First-principles data

PbAs2O6 (space group P-31m, No. 162) was studied in QSGW, where its minimum direct band gap (QSGW) equals 5.87 eV. Within QSGW, AlNbO3 (space group P-6m2, No. 187) is found to have a minimum direct band gap (QSGW) of 2.91 eV.